Calculated properties

Crystal & Space group & System & Method & Remark & Highest zone-center phonon frequency [cm-1] \\
\hline
BiMoSb & I4/mmm, tetragonal & external pressure of 1 GPa & r2SCAN+D3(BJ) & without LO-TO splitting & 254 \\
CHf$_{2}$N$_{2}$V$_{2}$ & Imm2, orthorhombic & - & MACE-MPA-0 (machine-learned potential) & without LO-TO splitting & 656 \\
AgAlS$_{2}$ & Pna2$_{1}$, orthorhombic & external pressure of 2 GPa & r2SCAN+D4 & without LO-TO splitting & 481 \\
AsGa$_{3}$N$_{3}$Sb & P3m1, trigonal & - & DFT-HSE06 & without LO-TO splitting & 733 \\
F$_{5}$GaIn$_{2}$ & I4mm, tetragonal & - & DFT (LDA) & without LO-TO splitting & 578 \\
TiTa3 & Immm & at 8 GPa & DFT-HSE06 & without LO-TO splitting & 241 \\
NbTiV$_{4}$ & F$\bar{4}$3m, cubic & keeping the TiNbCr$_{4}$ lattice & SevenNet-0 (machine-learned potential) & without LO-TO splitting & 270 \\
AuAlTe2 & I-42d & - & DFT-r2SCAN & without LO-TO splitting & 310 \\